Simulation summary

Within r²SCAN+rVV10, the reaction In-O + CH3OH → In-OCH3 + H-O of one molecule with one In-O bond in amorphous In2O3 (at one 2.12 Å bond picked for a low product, with the attacked In bonded to 6 O, and the leaving O to 4 In at angles of 94°, 94° and 115° to the bond, before the molecule comes) (remark: a learned potential made the glass) is found to have a QTAIM charge of the attacked In center of 1.91 e and a net atomic charge of the leaving O from Bader analysis of -1.27 e.